First-principles data

We ran r2SCAN ΔSCF on the (N(Ge)–Va(Ge)) defect complex in diamond-cubic germanium (space group Fd3̄m, cubic) (at the measured lattice, charge -1, atom: N with 3 Ge at 1.95 to 1.96 Å, part of the defect) (remark: such values missed their lab check; the ground state's spin is unsure; one k-point can split like atoms by about 0.3 eV) and found that its N 1s core-level binding energy shift relative to substitutional N on the Ge site in charge state -1 is 0.31 eV, its initial-state component of the N 1s XPS chemical shift, referenced to nitrogen substituting for germanium in the -1 charge state is 0.23 eV and its final-state contribution to the N 1s core-level shift relative to N on the Ge site in charge state -1 is 0.08 eV.
We ran r2SCAN ΔSCF on HSE06 geometries on an N atom (bonded to 2 Si at 1.62 to 1.68 Å with an angle of 132°; 4.0 Å from the defect's centre; 0.4 Å into the amorphous Si3N4 from the interface) at a Si vacancy (charge 0; 2.5 Å into the Si from the interface) in a stack of Si₃N₄ on (001) silicon (remark: atoms' shifts narrowly missed their lab check; one small model of the interface; atoms move off their sites) and found that its defect-induced shift in the N 1s binding energy of the same atom is 0.62 eV.
When an N atom (in C8H24N4Ta; bonded to 2 C and Ta; one of 2 alike) of the adsorbed product of the step O-H* + Ta(NMe2)5 → O-Ta(NMe2)4* + HNMe2 on hydroxylated monoclinic HfO₂ (001) facet with 7.6 μ-OH groups per nm² (surface concentration Γ = 0.95 nm⁻²) is calculated with PBEsol ΔSCF on r2SCAN+rVV10 geometries (remark: not checked against measurements; the product may have lower forms), the N 1s BE shift, ref. N bonded to 2 C and Ta in gaseous Ta(NMe2)5, averaged over 5 such atoms is -0.07 eV.
When the (Ca(Ga)–Gaᵢ) defect complex in wurtzite gallium nitride (charge 0, atom: N with 3 Ga at 1.89 Å and 1 Ca at 2.21 Å, 2.2 Å from the defect) is calculated with PBEsol ΔSCF on r2SCAN geometries (remark: such values missed their lab check), the N 1s core-level shift relative to the perfect crystal is -0.89 eV.
We ran PBEsol ΔSCF on r2SCAN+rVV10 geometries on an N atom (in C6H18N3Ti; bonded to 2 C and Ti; one of 2 alike) of the adsorbed product of the step Ti(NMe2)4 → Ti(NMe2)3* + NMe2* on InP(110) (clean surface) (surface concentration Γ = 0.68 nm⁻²) (remark: not checked against measurements; the product may have lower forms) and found that its N 1s photoemission binding-energy shift ΔEb from the N site bonded to 2 C and Ti in an isolated TDMAT molecule is 0.57 eV.
When an N atom (in C8H24N4Ta; bonded to 2 C and Ta, and to Ru of the surface; one of 3 alike) of the adsorbed product of the step Ta(NMe2)5 → Ta(NMe2)4* + NMe2* on pristine ruthenium (0001) substrate (surface concentration Γ = 0.99 nm⁻²) is calculated with PBEsol ΔSCF on r2SCAN+rVV10 geometries (remark: not checked against measurements; the product may have lower forms), the core-level N 1s binding-energy shift (relative to N bonded to 2 C and Ta in gaseous Ta(NMe2)5, a mean over 5 such atoms, after adding the adsorbate-free surface's work function) is 1.31 eV.
When an N atom (in C4H12N2Ti; bonded to 2 C and Ti; one of 2 alike) of the adsorbed product of the step O-H* + O-Ti(NMe2)3* → (O)2Ti(NMe2)2* + HNMe2 (earlier: Ti(NMe2)4 binds at O-H and loses NMe2 as HNMe2) on amorphous Ta₂O₅ bearing 4.7 OH groups per square nanometer (surface concentration Γ = 0.79 nm⁻²) is calculated with r2SCAN ΔSCF on r2SCAN+rVV10 geometries (remark: not checked against measurements; one small patch, and a learned potential made the glass; the surface is metastable, as it has a lower form; the product may have lower forms), the N 1s photoemission binding-energy shift ΔEb from the N site bonded to 2 C and Ti in an isolated TDMAT molecule is -0.52 eV, the initial-state part of the N 1s shift (relative to N bonded to 2 C and Ti in gaseous Ti(NMe2)4) is 0.43 eV and the final-state (screening) part of the N 1s shift (relative to N bonded to 2 C and Ti in gaseous Ti(NMe2)4) is -0.95 eV.
We ran PBEsol ΔSCF on r2SCAN+rVV10 geometries on an N atom (in C6H16HfN2; bonded to 2 C and Hf; accepting an H bond from O) of the adsorbed product of the step O-H* + O-Hf(NEtMe)3* → (O)2Hf(NEtMe)2* + HNEtMe (earlier: Hf(NEtMe)4 binds at O-H and loses NEtMe as HNEtMe) on hydroxylated monoclinic ZrO2(-111), with 4.5 bridging OH per nm² (coverage 0.75 per nm²) (remark: not checked against measurements; the product may have lower forms) and found that its N 1s binding energy shift vs. N bound to 2 C and Hf in gaseous TEMAH is -0.50 eV.
We ran RPBE ΔSCF on r2SCAN+rVV10 geometries on an N atom (in NH2; bonded to 2 H, and to 2 Co of the surface) of the adsorbed product of the step NH3 → NH2* + H* (NH3 dissociates at a bond to H) on pristine cobalt (0001) substrate (surface concentration Γ = 1.19 nm⁻²) (remark: not checked against measurements; the product may have lower forms) and found that its N 1s BE shift from N with 3 bonded H neighbors in NH₃ vapor (WF of the adsorbate-free surface added) is -3.01 eV.
When an N atom (in C8H17FeN2; bonded to 2 C and Fe; accepting an H bond from O; one of 2 alike) of the adsorbed product of the step O-H* + Fe(iPr-amd)2 → O-Fe(iPr-amd)* + HiPr-amd (iPr-amd = N,N'-diisopropylacetamidinato) on α-cristobalite SiO₂(101) surface with 4.9 single silanol groups per nm² (surface concentration Γ = 0.61 nm⁻²) is calculated with PBEsol ΔSCF on r2SCAN+rVV10 geometries (remark: not checked against measurements; the product may have lower forms; less sure, as electrons probably drifted into a level that the hole pulls down), the N 1s XPS peak shift in binding energy, referenced to N with 3 bonded H neighbours in NH₃ vapour is -2.16 eV.
When an N atom (bonded to 4 Ga at 1.88 to 1.99 Å; 2.7 Å from the defect's centre; 4.3 Å into the GaN from the interface at the Ga face (0001) of GaN) at interstitial H (charge +1; 2.4 Å into the GaN from the interface at the Ga face (0001) of GaN) in a stack of Al₀.₂₅Ga₀.₇₅N coherently grown on (0001)-oriented GaN is calculated with HSE06 ΔSCF (remark: atoms' shifts narrowly missed their lab check; one small model of the interface; the alloy is an ordered stand-in), the defect-induced shift in the N 1s binding energy of the same atom is 0.58 eV.
We ran r2SCAN ΔSCF on HSE06 geometries on an N atom (bonded to 4 Ga at 1.91 to 2.00 Å; 2.4 Å from the defect's centre; 3.2 Å into the GaN from the interface at the N face (000-1) of GaN) at interstitial H (charge -1; 4.6 Å into the GaN from the interface at the N face (000-1) of GaN) in a stack of Si₃N₄/GaN structure with polar interfaces (remark: atoms' shifts narrowly missed their lab check; one small model of the interface) and found that its shift in the nitrogen 1s core-electron binding energy from its mean inside the pristine GaN is -0.70 eV.
When an N atom (bonded to 1 H at 1.01 Å and 2 Si at 1.70 Å; 3.1 Å from the defect's centre; 4.2 Å into the amorphous Si3N4 from the interface) at a Si dangling bond (backed by three N) with added Br (charge 0; 2.6 Å into the amorphous Si3N4 from the interface) in a stack of SiO₂ on the Si₃N₄ substrate is calculated with HSE06 ΔSCF (remark: atoms' shifts narrowly missed their lab check; one small model of the interface), the EB − ⟨EB⟩ for N 1s (average taken inside the amorphous Si₃N₄ without the defect) is 0.10 eV.
We ran PBEsol ΔSCF on HSE06 geometries on an N atom (bonded to 3 Si at 1.66 to 1.85 Å; 1.7 Å from the defect's centre; 3.6 Å into the amorphous Si3N4 from the interface at the N face (000-1) of Al0.25Ga0.75N) at a Si dangling bond (backed by three N) (charge +1; 4.9 Å into the amorphous Si3N4 from the interface at the N face (000-1) of Al0.25Ga0.75N) in a stack of Si₃N₄/Al₀.₂₅Ga₀.₇₅N structure with polar interfaces (remark: atoms' shifts narrowly missed their lab check; one small model of the interface) and found that its defect-induced shift in the N 1s binding energy of the same atom is 1.05 eV, its N 1s core-level shift in the initial-state approximation, with respect to the same atom in the absence of the defect is 1.16 eV and its final-state relaxation contribution to the N 1s BE shift vs. the same atom with no defect is -0.11 eV.
We ran r2SCAN ΔSCF on r2SCAN+rVV10 geometries on an N atom (in H3N2; bonded to 2 H and N, and to W of the surface) of the adsorbed product of the step N2H4 → NHNH2* + H* (N2H4 dissociates at a bond to H) on pristine tungsten (110) substrate (surface concentration Γ = 0.88 nm⁻²) (remark: not checked against measurements; the product may have lower forms) and found that its N 1s binding energy shift with respect to N bound to 2 H and another N in gaseous N₂H₄ (adsorbate-free surface's work function added) is -0.42 eV, its initial-state contribution to the N 1s core-level shift relative to N bonded to 2 H and N in gas-phase N₂H₄ (work function of the adsorbate-free surface added) is 3.24 eV and its core-hole relaxation part of the work-function-corrected ΔEB(N 1s) w.r.t. N attached to 2 H and N in gas-phase N₂H₄ (adsorbate-free surface's φ added) is -3.66 eV.
When an N atom (in C8H20N2Si; bonded to 2 C and Si, and to Mo of the surface) of reacted SiH2(NEt2)2 (split into C8H21N2Si (on Mo) and H (on Mo)) on pristine molybdenum (110) substrate (surface concentration Γ = 0.65 nm⁻²) is calculated with r2SCAN ΔSCF on r2SCAN+rVV10 geometries (remark: not checked against measurements; other products may be lower), the core-level N 1s binding-energy shift (relative to N bonded to 2 C and Si in gaseous SiH2(NEt2)2, after adding the adsorbate-free surface's work function) is -0.16 eV, the initial-state part of the N 1s shift (relative to N bonded to 2 C and Si in gaseous SiH2(NEt2)2, after adding the adsorbate-free surface's work function) is 2.60 eV and the final-state (screening) part of the N 1s shift (relative to N bonded to 2 C and Si in gaseous SiH2(NEt2)2, after adding the adsorbate-free surface's work function) is -2.76 eV.